Crystal; Symmetry; Method; Cohesive energy with spin-orbit coupling [eV/atom]
AlTiTaO6; P42nm, no. 102; DFT (r2SCAN); 6.87
Y2HfS5; Pnma; DFT (r2SCAN); 5.77
tantalum(IV) chloride (TaCl4); C2/m, no. 12; r²SCAN+rVV10; 4.23
Y2Hf2O5S2; I4/mmm; DFT (r2SCAN); 7.05
cupric tungstate (CuWO4); P-1, no. 2; DFT (r2SCAN); 5.55
tungsten(VI) oxytetrafluoride (WOF4); I4, no. 79; r²SCAN+rVV10; 5.21
scandium orthotantalate (ScTaO4); Pnc2, no. 30; DFT (r2SCAN); 7.28
Sc3IrO7; C2221; DFT (r2SCAN); 6.32